Compound & Space group & Case & Method & Surface energy [J/m2] \\
\hline
La2PTe (11-20) & R3m & 17.0 Å film & PBEsol & 1.01 \\